Calculated properties

At the r2SCAN+U level, InNiO₃ [R3c] shows a calculated E_g of 0.00 eV.
At the HSE level, Br₆KNaPa [P3̄1c] shows a calculated E_g of 3.40 eV.
According to HSE, MnTi2Te4 [C2/m] has a calculated E_g of 0.00 eV.
At the HSE level, GdK₃O₈P₂ [P2₁/m] shows a calculated E_g of 6.81 eV.
According to GW (G0W0@r2SCAN), S₃SeW₂ [P6̄m2] has a calculated E_g of 1.49 eV.
According to HSE, F₂NiPt [R3̄m] has a calculated E_g of 0.00 eV.
According to HSE, HoS₄SmTl₂ [P2/m] (remark: 4f levels left out) has a calculated E_g of 2.05 eV.
At the HSE level, F₈Pb₃Ra [I4/mmm] shows a calculated E_g of 5.72 eV.